DFT results

crystal  symmetry  system  functional  remark  surface formation energy [J m⁻²]  observed
Cd3 S1 Te3 Zn1  R3m, rhombohedral  (112̄0) face, 11.0 Å film  PBEsol  -  0.3  -
Cu1 In3 La3 Pt2  P6̄2m, hexagonal  (101̄0) face, 6.7 Å film  PBEsol  -  1.2  -
Co1 Ni2 Zn1  I4/mmm, tetragonal  (100) face, 5.3 Å film  LDA  doubtful: it includes the strain energy of another functional's geometry  2.9  -
fully lithiated graphite (LiC₆)  -  (101̄0) face, 7.5 Å film  PBEsol  -  4.1  -
Mo1 Rh2  Pnma, orthorhombic  (100) face, 7.1 Å film  PBEsol  -  3.0  -
Al6 As1 Sb5  C2, monoclinic  (100) face, 19.3 Å film  TPSS  doubtful: it includes the strain energy of another functional's geometry  0.5  -
C1 Sn1 Y2  R3̄m, rhombohedral  (112̄0) face, 5.4 Å film  PET-OMat-S (machine-learned potential)  -  1.1  -
LaNiGe2  Cmcm  (001) surface, 8.4 Å film  LDA  doubtful: it includes the strain energy of another functional's geometry  1.4  -
B1 Mn2  I4/mcm, tetragonal  (101) face, 4.7 Å film  MACE-MPA-0 (machine-learned potential)  -  2.9  -
Ag1 Au2 Pd3 Sn6  C2/m, monoclinic  (100) face, 6.6 Å film  PET-OMat-S (machine-learned potential)  -  0.7  -
Co1 Ni2 Pd1  P4/mmm, tetragonal  (110) face, 9.1 Å film  HSE06  doubtful: it includes the strain energy of another functional's geometry  0.9  -
RuCu2Al6  P-3m1  (0001) surface, 10.2 Å film  r2SCAN  -  1.4  -
Ir5 Rh4  I4/mmm, tetragonal  (100) face, 4.0 Å film  HSE06  doubtful: it includes the strain energy of another functional's geometry  2.7  -
As4 Be1 Cd1 Sn2  I4̄, tetragonal  (100) face, 8.7 Å film  r²SCAN+rVV10  doubtful: it includes the strain energy of another functional's geometry  0.9  -
CdO  P63/mmc  (11-20) surface, 9.6 Å film  OFR2  doubtful: it includes the strain energy of another functional's geometry  0.9  CdO (Fm-3m): mean surface energy 0.5 J/m² (rough surface enthalpy from heat of dissolution of powder, heat of solution calorimetry)
Au3 Bi5 Sb1  P31m, trigonal  (101̄0) face, 11.7 Å film  vdW-DF-cx  doubtful: it includes the strain energy of another functional's geometry  0.7  -
N5 Ti1 V1 Zr3  Imm2, orthorhombic  (010) face, 8.9 Å film  HSE06  not the ground state; doubtful: it includes the strain energy of another functional's geometry  1.4  -
ordered Hf₀.₅Ti₀.₅Se₂  Imma, orthorhombic  (110) face, 12.9 Å film  vdW-DF-cx  doubtful: it includes the strain energy of another functional's geometry  0.6  -
C3 Hf4 N1  P4/mmm, tetragonal  (110) face, 9.2 Å film  SOGGA  doubtful: it includes the strain energy of another functional's geometry  2.0  -
Cr2 W3  P4/mmm, tetragonal  (110) face, 6.4 Å film  r2SCAN  -  3.6  -
CsCl-type ScIr  -  (110) face, 11.3 Å film  rVV10  doubtful: it includes the strain energy of another functional's geometry  2.0  -
Al1 C2 Hf1  P4/mmm, tetragonal  (110) face, 13.5 Å film  r²SCAN+SOC  -  1.3  -
Ni6 Rh1 W1  I4/mmm, tetragonal  (100) face, 7.3 Å film  HSE06  doubtful: it includes the strain energy of another functional's geometry  2.2  -
Ag3 Cu1  P6̄m2, hexagonal  (112̄0) face, 5.6 Å film  r2SCAN  -  1.1  -
Np1 Ru2 Si2  I4/mmm, tetragonal  (100) face, 8.2 Å film  LDA  -  2.4  -
Cd2 O1 Se1  Cmc2₁, orthorhombic  (100) face, 5.6 Å film  LDA  doubtful: it includes the strain energy of another functional's geometry  0.8  -
Sn2Ge3Se4Te  Cm  (010) surface, 8.2 Å film  PBEsol  -  0.3  -
TiTa2Ru4Al  P4/mmm  (110) surface, 8.7 Å film  r2SCAN  -  2.5  -
Cs2GeBr6  Fm-3m  (110) surface, 7.5 Å film  PET-OMat-S (machine-learned potential)  -  0.1  -
F6 Pb1 Pd1  R3̄m, rhombohedral  (112̄0) face, 11.0 Å film  r²SCAN+rVV10  -  0.3  -
V1 W3  Fm3̄m, cubic  (110) face, 8.8 Å film  LDA  -  3.8  -
IrRhNi2Al4  P4/mmm  (110) surface, 4.1 Å film  N12  doubtful: it includes the strain energy of another functional's geometry  2.1  -